DFT results

1. amorphous In-Ga-Zn-O (In:Ga:Zn = 5:1:3), O atom (of a hydroxyl; neighbours In at 2.18 Å (which has 6 O), In at 2.20 Å (5 O), Zn at 2.33 Å (5 O); H at 0.983 Å; 0.98 Å from the defect) at interstitial H (charge +1; as a hydroxyl; nearest metals In at 2.5 Å, In at 2.7 Å, Zn at 2.8 Å, In at 2.9 Å and In at 3.0 Å), 1 eV line broadening, absolute energy scale set by the measured peak of ZnO: r2SCAN with a full core hole (remark: such values missed their lab check; a learned potential made the glass) oxygen K-edge photoabsorption onset (defined by σ reaching 0.25 Mb) 533.25 eV, normalized first moment of the O K-edge XAS spectrum over 528–548 eV 539.12 eV, position of the 1st of 3 absorption peaks at the O K edge 535.6 eV, energy of the 2nd of 3 maxima in the oxygen K-edge X-ray absorption spectrum 537.0 eV, O K-edge photoabsorption peak location (no. 3 of 3) 540.0 eV
2. CH₂CHC* → CHCHC* + H* on the Al-terminated Al₃Ta(110) surface: RPBE//rev-vdW-DF2 transition-state energy relative to the adsorbed reactant 1.20 eV
3. TiO₂ (anatase, 8 f.u. cell, 1 Sn in place of Ti), (001) thin film, 0% in-plane biaxial strain, P4̄2m, ideal anatase cell setting with a ≤ b: DFT-PBEsol (remark: the same calculation in r2SCAN+rVV10 missed its lab check; r2SCAN+rVV10 missed a lab check of how strain shifts anatase's soft mode) frequency of the a-polarised soft phonon 113 1/cm, soft-mode frequency (E ∥ b) 113 1/cm, soft-mode frequency ωs in the c direction 294 1/cm, soft-mode share of the a-axis lattice permittivity 0.21, soft-mode dielectric strength normalised to the sum over all polar phonons (E ∥ b) 0.21, soft-mode fraction of the ionic dielectric constant along c 0.34
4. Cu (111), bare, reaction RuO4 → RuO3* + O* at a full inhibitor layer of trichloro(propyl)silane (bound by Si(nPr)Cl3 → SiC3H7Cl2* + Cl*; 2.0 per nm²), at a gas pressure of 10 Pa, in a 1.48 nm² simulation cell: transition-state theory on rev-vdW-DF2//r2SCAN+rVV10 (remark: not checked against measurements; from a constrained structure, not a true saddle; the inhibitors move aside, over an unknown barrier; the rate leaves out the wait in a deeper state, so may be far too fast; the top may be a constrained point on the way into the layer; with estimated vibrations) log10(r_net / s⁻¹) per site at 150 °C, competing reactions neglected 1.8, log10(r_net / s⁻¹) per site at 250 °C, competing reactions neglected 1.5, log10(r_net / s⁻¹) per site at 350 °C, competing reactions neglected 1.4
5. p(2×2) asymmetric-dimer reconstruction of clean Si(100), I atom (in H2ISi; bonded to Si, and to Si of the surface) of reacted SiH2I2 (split into H2ISi (on Si) and I (on Si)), surface concentration Γ = 0.85 nm⁻²: PBEsol ΔSCF on r2SCAN+rVV10 geometries (remark: not checked against measurements; other products may be lower) I 3d5/2 binding energy shift relative to I bonded to Si in gas-phase SiH₂I₂ -0.95 eV
6. N₂H₄* → NH₂NH* + H* on Rh(111) precovered with 2.0 CH₂CHCH₂/nm², lateral cell area: 1.01 nm²: harmonic transition-state theory on RPBE//rev-vdW-DF2 log10 of the forward rate coefficient in s⁻¹ at 200 °C 3.8, log10 of the forward rate coefficient in s⁻¹ at 300 °C 5.2, log10 of the forward rate coefficient in s⁻¹ at 400 °C 6.2, log10 of the backward rate constant in site⁻¹ s⁻¹ at 300 °C and unit coverages 4.3
7. low-density a-InGaZnO₄ (ρ = 4.75 g/cm³), O atom (neighbours Ga at 1.90 Å (which has 4 O), In at 2.10 Å (4 O), In at 2.11 Å (4 O); 2.5 Å from the defect) at an O vacancy holding one H (charge +1; as H on metal; the missing O was bonded to 2 In and 1 Ga; nearest metals Ga at 1.9 Å, In at 2.1 Å, In at 2.5 Å, Ga at 3.3 Å and In at 3.7 Å): r2SCAN ΔSCF (remark: not checked against measurements; a learned potential made the glass; without the cell's charged background, about 0.2 eV higher per unit of positive charge) O 1s core-level binding energy shift relative to the O average in the defect-free film 0.57 eV
8. polar orthorhombic (Pca21) HfO2 with La on 6.25% of the cation sites and Ta on 6.25% of the cation sites, (001) film at 0% biaxial strain, one quasi-random Hf28La2Ta2O64 cell, single domain, axis 1 the long one and 3 along the polarization as counted from fluorite: DFT-r2SCAN (remark: not checked against measurements) piezoelectric coefficient e33 -1.45 C/m², piezoelectric coefficient e31 -2.19 C/m², piezoelectric coefficient e32 -1.48 C/m², piezoelectric coefficient e15 -0.34 C/m², piezoelectric coefficient e24 0.65 C/m²
9. H-transfer step from adsorbed CHCH₂CHC to the Ir(211) surface, CHCH₂CHC* → CCH₂CHC* + H*: rev-vdW-DF2 (remark: not checked against measurements) ΔEr (each adsorbed species calculated separately) -0.63 eV
10. cubic CdSe in F4̄3m, extrinsic SF on (111), spacing between periodic images d = 57 Å: DFT-r2SCAN (remark: not checked against measurements; a shift away from the gap comes only from the repetition) calculated band-gap shrinkage -0.003 eV, valence-band offset relative to the perfect crystal (positive when the edge is higher) 0.005 eV, E_CBM − E_CBM(perfect crystal) 0.007 eV
11. reaction Mo(C6H6)* → Mo* + C6H6* on Si-terminated hexagonal MoSi2(10-11): rev-vdW-DF2 (remark: this method missed its lab check; the saddle has no imaginary mode on a rigid slab; a much lower path may exist; DFT didn't follow the whole path) transition-state energy relative to the adsorbed reactant 2.90 eV
12. gaseous Al(OH2)⁺, singlet, cation of: aquaaluminium: ωB97X-D3(BJ) ω_harm (mode 1 of 6, numbered by increasing wavenumber) 322 1/cm, ω_harm (mode 2 of 6, numbered by increasing wavenumber) 360 1/cm, ω_harm (mode 3 of 6, numbered by increasing wavenumber) 498 1/cm, ω_harm (mode 4 of 6, numbered by increasing wavenumber) 1643 1/cm, ω_harm (mode 5 of 6, numbered by increasing wavenumber) 3730 1/cm, ω_harm (mode 6 of 6, numbered by increasing wavenumber) 3815 1/cm
13. CH4 adsorbed on Si-terminated IrSi(011) (axes b < a < c): r2SCAN+rVV10//rev-vdW-DF2 (remark: the same calculation in rev-vdW-DF2 missed its lab check on binding energies) Gibbs adsorption energy within the harmonic approximation at 200 °C and 10 Pa 0.61 eV, Gibbs adsorption energy within the harmonic approximation at 300 °C and 10 Pa 0.76 eV, Gibbs adsorption energy within the harmonic approximation at 400 °C and 10 Pa 0.91 eV
14. hexagonal Ga₄LiY in P6̄m2, r2SCAN-relaxed structure: PBEsol + Boltzmann transport with a constant mean free path (remark: the same calculation in r2SCAN missed its lab check; the mean Hall coefficient's sign depends on the scattering that is assumed) weak-field ordinary Hall coefficient at 295 K with the magnetic field along the a axis -27.9 ×10⁻¹⁰ m³/C, ordinary Hall coefficient R0 in the low-field limit (T = 295 K, H ∥ c, negative for electrons) 6.36 ×10⁻¹⁰ m³/C, 295 K ordinary Hall coeff. (low field, avg. over directions, − for electrons, + for holes) -16.5 ×10⁻¹⁰ m³/C
15. Ir2P in Fm-3m: DFT-r2SCAN (remark: not checked against measurements; the lattice has imaginary phonons at 295 K in one or more functionals) total Fermi surface area, summed over both spins 33.3 Å⁻², vF (Fermi-surface average) 11.8 ×10⁵ m/s, density of states at the Fermi level 0.251 states/(eV atom)
16. CH₃* → CH₂* + H* on the Si-terminated CoSi₂(111) surface: optB88-vdW//rev-vdW-DF2 (remark: not checked against measurements) ΔEr (each adsorbed species calculated separately) 0.40 eV
17. Hf on Se's site in free-standing monolayer 1T-HfSe2: rev-vdW-DF2 (remark: a carrier spreads over the cell; such values missed their lab check) (+2/+1) defect level above the top of the valence band 0.07 eV, (+2/+1) defect level below the bottom of the conduction band 0.50 eV, (+2/+1) charge transition level relative to the vacuum level -5.62 eV
18. HF adsorbed on bare α-Al2O3(0001), coverage 0.73 per nm², reacted: split into F (on Al) and H (on O), 1 F-H bond opened: r2SCAN+rVV10 ΔEc,nl on adsorption (nonlocal dispersion term) -0.06 eV
19. gaseous RuH2(PF3)3⁻, doublet, anion of: dihydridotris(trifluorophosphine)ruthenium: ωB97X-D3(BJ) narrowest P–Ru–P angle 98 degrees, ∠(P–Ru–P)_max 105 degrees
20. amorphous In-Ga-Zn-O (In:Ga:Zn = 1:3:2), Zn atom (bonded to 5 O and 1 H; to 6 O without the defect; 2.12 Å from the defect) at an O vacancy holding one H (charge +1; as H on metal; the missing O was bonded to 1 Ga and 3 Zn; nearest metals Ga at 1.7 Å, Zn at 2.1 Å, Zn at 2.1 Å, Zn at 2.3 Å and Ga at 3.0 Å): HSE06 on r2SCAN geometries (remark: such values missed their lab check; a learned potential made the glass) ⁶⁷Zn NQCC (C_Q) 14.3 MHz
21. O vacancy near the interface of HfO₂/SiO₂ on the Si(001) substrate, interface 4 (bottom Si(001) face against a-SiO₂), d = 2.2 Å into the SiO₂, site bonded to 2 Si atoms: DFT-HSE06 (remark: one site in one model; one charge is only metastable; this method missed its lab check) thermodynamic charge-state transition energy (+1/0) from the top of the silicon valence band -0.41 eV, (+1/0) charge transition level below the CBM of Si 1.54 eV, trap energy ET − EV for the +1/0 transition, with respect to the a-HfO₂ valence band 2.81 eV, separation between the amorphous HfO₂ conduction-band edge and the +1/0 trap level, EC − Et 2.75 eV, trap energy ET − EV for the +1/0 transition, with respect to the a-SiO₂ valence band 3.39 eV, separation between the amorphous SiO₂ conduction-band edge and the +1/0 trap level, EC − Et 4.08 eV
22. gaseous Ta(NtBu)(OH)⁻, doublet, anion of: (tert-butylimido)(hydroxo)tantalum: ωB97X-D3(BJ) Ta partial atomic charge (Hirshfeld) -0.09 e, Hirshfeld charge of the tert-butylimido group -0.60 e, Hirshfeld charge of the hydroxo ligand -0.30 e, integrated spin density on the Ta atom (Hirshfeld partitioning) 1.01, Hirshfeld spin population (Nα − Nβ) of the tBuN moiety -0.02, Hirshfeld fragment spin population ρ_spin of the hydroxo ligand 0.01
23. the reaction CH3C(CH2)(CH3)N* → CH3C(CH2)CH3* + N* on N-terminated ε-TaN(10-11): rev-vdW-DF2 (remark: this method missed its lab check) transition-state energy relative to the adsorbed reactant 0.71 eV
24. gas-phase reaction YCp3(SMe2) → YCp3 + Me2S: ωB97M-V//PBE0-D3(BJ) (remark: not checked against measurements) bond-breaking enthalpy at 298 K 65.8 kJ mol⁻¹, ΔGr at 298 K and 1 bar 18 kJ mol⁻¹, ΔGr at 500 K and 1 bar -15 kJ mol⁻¹, ΔGr at 700 K and 1 bar -47 kJ mol⁻¹